protonolysis channel of the gas-phase NbBr5 + CH3CH(CH3)OH reaction leading to Nb(CH3CH(CH3)O)Br4 + HBr | transition-state theory with Eckart tunneling on PW6B95-D3(BJ)//ωB97X-D3(BJ) (remark: the same calculation in ωB97M-V missed its lab check on rates; overstated, as the saddle lies below the reactants) | log10 of the rate constant in cm³ molecule⁻¹ s⁻¹ (100 °C, high-pressure limit): -15.1 | log10 of the rate constant in cm³ molecule⁻¹ s⁻¹ (200 °C, high-pressure limit): -15.2 | log10 of the rate constant in cm³ molecule⁻¹ s⁻¹ (300 °C, high-pressure limit): -15.3 | log10 of the rate constant in cm³ molecule⁻¹ s⁻¹ (400 °C, high-pressure limit): -15.3
amorphous In-Ga oxide (In:Ga = 3:1), O atom (neighbours In at 2.14 Å (which has 5 O), In at 2.19 Å (6 O), In at 2.28 Å (6 O)), defect-free, quenched sample 6, 1 eV broadening, energy scale calibrated to ZnO's measured peak | r2SCAN with a full core hole (remark: such values missed their lab check; a learned potential made the glass) | onset of the O K-edge absorption (where the cross-section reaches 0.25 Mb): 531.09 eV | centroid of the O K-edge absorption (over 528 to 548 eV): 537.56 eV | peak energy of the O K-edge absorption (1st of 2 peaks): 533.6 eV | peak energy of the O K-edge absorption (2nd of 2 peaks): 537.5 eV